Simulation summary

Y-doped antipolar orthorhombic Pbca ZrO$_{2}$ with 6.25% Y on the cation sites and 1.56% charge-compensating O vacancies on the O sites, coherent with the (001) plane of the polar phase at 0% biaxial strain, in its own most stable orientation, one SQS supercell (Zr$_{30}$Y$_{2}$O$_{63}$)
functional: HSE06 on r2SCAN+rVV10 geometries
remark: not checked against measurements
film energy relative to the polar orthorhombic phase (Pca2_1) film: -0.9 meV per formula unit

ZrO$_{2}$ with the monoclinic P21/c structure, Ba acceptors on 3.12% of the cation sublattice, O-site vacancies (1.56%) providing charge compensation, coherent with the (111) plane of the polar phase at +3% biaxial strain, in its own most stable orientation, one SQS supercell (Zr$_{31}$BaO$_{63}$)
functional: HSE06 on r2SCAN+rVV10 geometries
remark: not checked against measurements
film energy relative to the polar orthorhombic phase (Pca2_1) film: -43.8 meV per formula unit

Ga-doped polar orthorhombic Hf$_{0.5}$Zr$_{0.5}$O$_{2}$ (Pca2₁) with Ga on 6.25% of cation sites and charge-compensating vacancies on 1.56% of O sites, coherent with the (111) plane of the polar phase at +2% biaxial strain, in its own most stable orientation, one SQS supercell (Hf$_{15}$Zr$_{15}$Ga$_{2}$O$_{63}$)
functional: r2SCAN
remark: not checked against measurements
film energy relative to the polar orthorhombic phase (Pca2_1) film: 0.0 meV per formula unit

Ba-doped antipolar orthorhombic Pbca HfO$_{2}$ with 3.12% Ba on the cation sites and 1.56% charge-compensating O vacancies on the O sites, coherent with the (111) plane of the polar phase at 0% biaxial strain, in its own most stable orientation, one SQS supercell (Hf$_{31}$BaO$_{63}$)
functional: LDA
remark: not checked against measurements
film energy relative to the polar orthorhombic phase (Pca2_1) film: -17.1 meV per formula unit

Ca-doped antipolar orthorhombic Pbca Hf$_{0.5}$Zr$_{0.5}$O$_{2}$ with 3.12% Ca on the cation sites and 1.56% charge-compensating O vacancies on the O sites, coherent with the (001) plane of the polar phase at +2% biaxial strain, in its own most stable orientation, one SQS supercell (Zr$_{16}$Hf$_{15}$CaO$_{63}$)
functional: PBEsol
remark: not checked against measurements
film energy relative to the polar orthorhombic phase (Pca2_1) film: -23.7 meV per formula unit

cerium-doped HfO$_{2}$, monoclinic P21/c polymorph, 6.25% cation-site doping, coherent with the (001) plane of the polar phase at 0% biaxial strain, in its own most stable orientation, one SQS supercell (Hf$_{30}$Ce$_{2}$O$_{64}$)
functional: r2SCAN+rVV10
remark: not checked against measurements
film energy relative to the polar orthorhombic phase (Pca2_1) film: -22.3 meV per formula unit

cerium-doped Hf$_{0.5}$Zr$_{0.5}$O$_{2}$, monoclinic P21/c polymorph, 6.25% cation-site doping, coherent with the (111) plane of the polar phase at 0% biaxial strain, in its own most stable orientation, one SQS supercell (Hf$_{15}$Zr$_{15}$Ce$_{2}$O$_{64}$)
functional: HSE06 on r2SCAN+rVV10 geometries
remark: not checked against measurements; the monoclinic phase is strongly distorted
film energy relative to the polar orthorhombic phase (Pca2_1) film: 14.3 meV per formula unit

tetragonal polymorph of ZrO$_{2}$ (P42/nmc) with germanium replacing 6.25% of the host cations, coherent with the (111) plane of the polar phase at -2% biaxial strain, in its own most stable orientation, one SQS supercell (Zr$_{30}$Ge$_{2}$O$_{64}$)
functional: HSE06 on r2SCAN+rVV10 geometries
remark: the same calculation in r2SCAN+rVV10 missed its lab check
film energy relative to the polar orthorhombic phase (Pca2_1) film: -40.8 meV per formula unit

P21/c ZrO$_{2}$, pinned to the (001) surface mesh of the polar phase at -3% biaxial strain, own lowest-energy film orientation
functional: RPA@r2SCAN on r2SCAN+rVV10 geometries
remark: not checked against measurements
film energy relative to the polar orthorhombic phase (Pca2_1) film: -27.5 meV per formula unit

Hf$_{0.5}$Zr$_{0.5}$O$_{2}$ with the monoclinic P21/c structure, La acceptors on 6.25% of the cation sublattice, O-site vacancies (1.56%) providing charge compensation, coherent with the (111) plane of the polar phase at +3% biaxial strain, in its own most stable orientation, one SQS supercell (Hf$_{15}$Zr$_{15}$La$_{2}$O$_{63}$)
functional: PBEsol
remark: not checked against measurements
film energy relative to the polar orthorhombic phase (Pca2_1) film: -40.5 meV per formula unit

noncentrosymmetric orthorhombic Pca2₁ polymorph of HfO$_{2}$, pinned to the (111) surface mesh of the polar phase at +2% biaxial strain, own lowest-energy film orientation
functional: PBEsol
remark: not checked against measurements
film energy relative to the polar orthorhombic phase (Pca2_1) film: 0.0 meV per formula unit

polar orthorhombic (Pca21) HfO2 with Ca on 3.12% of the cation sites and compensating vacancies on 1.56% of the O sites, clamped to the polar phase's (111) plane at -2% biaxial strain, in its own lowest orientation, one quasi-random Hf31CaO63 cell
functional: r2SCAN
remark: not checked against measurements
film energy relative to the polar orthorhombic phase (Pca2_1) film: 0.0 meV per formula unit

HfO$_{2}$ (Pbcn, SG 60) with titanium at 6.25% of cation sites, coherent with the (111) plane of the polar phase at +2% biaxial strain, in its own most stable orientation, one SQS supercell (Hf$_{30}$Ti$_{2}$O$_{64}$)
functional: r2SCAN
remark: not checked against measurements
film energy relative to the polar orthorhombic phase (Pca2_1) film: 2.5 meV per formula unit

monoclinic (P21/c) Hf0.5Zr0.5O2 with Ti on 6.25% of the cation sites, clamped to the polar phase's (001) plane at -3% biaxial strain, in its own lowest orientation, one quasi-random Hf15Zr15Ti2O64 cell
functional: LDA
remark: not checked against measurements
film energy relative to the polar orthorhombic phase (Pca2_1) film: -40.1 meV per formula unit

Y,Ta-codoped polar orthorhombic ZrO$_{2}$ (Pca2₁) with 6.25% Y and 6.25% Ta on the cation sites, coherent with the (001) plane of the polar phase at +2% biaxial strain, in its own most stable orientation, one SQS supercell (Zr$_{28}$Y$_{2}$Ta$_{2}$O$_{64}$)
functional: LDA
remark: not checked against measurements
film energy relative to the polar orthorhombic phase (Pca2_1) film: -9.5 meV per formula unit

antipolar orthorhombic (Pbca) ZrO2 with Sc on 6.25% of the cation sites and compensating vacancies on 1.56% of the O sites, clamped to the polar phase's (111) plane at -1% biaxial strain, in its own lowest orientation, one quasi-random Zr30Sc2O63 cell
functional: HSE06 on r2SCAN+rVV10 geometries
remark: not checked against measurements
film energy relative to the polar orthorhombic phase (Pca2_1) film: -7.0 meV per formula unit

orthorhombic antipolar ZrO$_{2}$ (space group No. 61, Pbca) containing silicon on 6.25% of its cation sites, coherent with the (111) plane of the polar phase at 0% biaxial strain, in its own most stable orientation, one SQS supercell (Zr$_{30}$Si$_{2}$O$_{64}$)
functional: LDA
remark: not checked against measurements
film energy relative to the polar orthorhombic phase (Pca2_1) film: 17.3 meV per formula unit

titanium-doped ZrO$_{2}$ in the polar Pca2_1 phase, Ti on 6.25% of cation sites, coherent with the (001) plane of the polar phase at 0% biaxial strain, in its own most stable orientation, one SQS supercell (Zr$_{30}$Ti$_{2}$O$_{64}$)
functional: r2SCAN+rVV10
remark: not checked against measurements
film energy relative to the polar orthorhombic phase (Pca2_1) film: 0.0 meV per formula unit

antipolar orthorhombic (Pbca) HfO2 with Al on 6.25% of the cation sites and compensating vacancies on 1.56% of the O sites, clamped to the polar phase's (001) plane at 0% biaxial strain, in its own lowest orientation, one quasi-random Hf30Al2O63 cell
functional: LDA
remark: not checked against measurements
film energy relative to the polar orthorhombic phase (Pca2_1) film: -2.2 meV per formula unit

non-polar orthorhombic (Pbcn) HfO2 with uncompensated vacancies on 3.12% of the O sites, constrained to polar-phase (001) (ε$_{biaxial}$ = 0%), own most stable orientation, Hf$_{32}$O$_{62}$ per cell
functional: LDA
remark: not checked against measurements
film energy relative to the polar orthorhombic phase (Pca2_1) film: 160.4 meV per formula unit

monoclinic (P21/c) Hf0.5Zr0.5O2 with Gd on 6.25% of the cation sites and compensating vacancies on 1.56% of the O sites, clamped to the polar phase's (001) plane at -3% biaxial strain, in its own lowest orientation, one quasi-random Hf15Zr15Gd2O63 cell
functional: PBEsol
remark: not checked against measurements
film energy relative to the polar orthorhombic phase (Pca2_1) film: -23.7 meV per formula unit

polar orthorhombic (Pca21) HfO2 with Si on 6.25% of the cation sites, clamped to the polar phase's (001) plane at +1% biaxial strain, in its own lowest orientation, one quasi-random Hf30Si2O64 cell
functional: r2SCAN+rVV10
remark: not checked against measurements; the polar phase is strongly distorted
film energy relative to the polar orthorhombic phase (Pca2_1) film: -4.0 meV per formula unit

Mg-doped polar orthorhombic HfO$_{2}$ (Pca2₁) with Mg on 3.12% of cation sites and charge-compensating vacancies on 1.56% of O sites, coherent with the (111) plane of the polar phase at -3% biaxial strain, in its own most stable orientation, one SQS supercell (Hf$_{31}$MgO$_{63}$)
functional: HSE06 on r2SCAN+rVV10 geometries
remark: not checked against measurements
film energy relative to the polar orthorhombic phase (Pca2_1) film: 0.0 meV per formula unit

polar orthorhombic (Pca21) ZrO2 with Sr on 3.12% of the cation sites and compensating vacancies on 1.56% of the O sites, clamped to the polar phase's (111) plane at 0% biaxial strain, in its own lowest orientation, one quasi-random Zr31SrO63 cell
functional: r2SCAN
remark: not checked against measurements
film energy relative to the polar orthorhombic phase (Pca2_1) film: 0.0 meV per formula unit

t-phase ZrO$_{2}$ (P42/nmc) with 6.25% Gd (cation-site basis) and 1.56% compensating O vacancies (O-site basis), coherent with the (111) plane of the polar phase at -1% biaxial strain, in its own most stable orientation, one SQS supercell (Zr$_{30}$Gd$_{2}$O$_{63}$)
functional: HSE06 on r2SCAN+rVV10 geometries
remark: the same calculation in r2SCAN+rVV10 missed its lab check
film energy relative to the polar orthorhombic phase (Pca2_1) film: 4.3 meV per formula unit

orthorhombic antipolar ZrO$_{2}$ (space group No. 61, Pbca) containing cerium on 6.25% of its cation sites, coherent with the (001) plane of the polar phase at +1% biaxial strain, in its own most stable orientation, one SQS supercell (Zr$_{30}$Ce$_{2}$O$_{64}$)
functional: r2SCAN
remark: not checked against measurements
film energy relative to the polar orthorhombic phase (Pca2_1) film: -6.0 meV per formula unit

Sc-doped polar orthorhombic Hf$_{0.5}$Zr$_{0.5}$O$_{2}$ (Pca2₁) with Sc on 6.25% of cation sites and charge-compensating vacancies on 1.56% of O sites, coherent with the (001) plane of the polar phase at -3% biaxial strain, in its own most stable orientation, one SQS supercell (Hf$_{15}$Zr$_{15}$Sc$_{2}$O$_{63}$)
functional: HSE06 on r2SCAN+rVV10 geometries
remark: not checked against measurements
film energy relative to the polar orthorhombic phase (Pca2_1) film: -64.7 meV per formula unit

Mg-doped polar orthorhombic Hf$_{0.5}$Zr$_{0.5}$O$_{2}$ (Pca2₁) with Mg on 3.12% of cation sites and charge-compensating vacancies on 1.56% of O sites, coherent with the (001) plane of the polar phase at -3% biaxial strain, in its own most stable orientation, one SQS supercell (Zr$_{16}$Hf$_{15}$MgO$_{63}$)
functional: HSE06 on r2SCAN+rVV10 geometries
remark: not checked against measurements
film energy relative to the polar orthorhombic phase (Pca2_1) film: -63.6 meV per formula unit

Al-doped antipolar orthorhombic Pbca ZrO$_{2}$ with 6.25% Al on the cation sites and 1.56% charge-compensating O vacancies on the O sites, coherent with the (001) plane of the polar phase at +1% biaxial strain, in its own most stable orientation, one SQS supercell (Zr$_{30}$Al$_{2}$O$_{63}$)
functional: PBEsol
remark: not checked against measurements
film energy relative to the polar orthorhombic phase (Pca2_1) film: 6.7 meV per formula unit

antipolar orthorhombic Pbca Hf$_{0.5}$Zr$_{0.5}$O$_{2}$, coherent with the (111) plane of the polar phase at +2% biaxial strain, in its own most stable orientation, one SQS supercell (Hf$_{16}$Zr$_{16}$O$_{64}$)
functional: r2SCAN
remark: not checked against measurements
film energy relative to the polar orthorhombic phase (Pca2_1) film: -0.8 meV per formula unit

Hf$_{0.5}$Zr$_{0.5}$O$_{2}$ with the monoclinic P21/c structure, Al acceptors on 6.25% of the cation sublattice, O-site vacancies (1.56%) providing charge compensation, coherent with the (001) plane of the polar phase at -3% biaxial strain, in its own most stable orientation, one SQS supercell (Hf$_{15}$Zr$_{15}$Al$_{2}$O$_{63}$)
functional: PBEsol
remark: not checked against measurements
film energy relative to the polar orthorhombic phase (Pca2_1) film: -42.1 meV per formula unit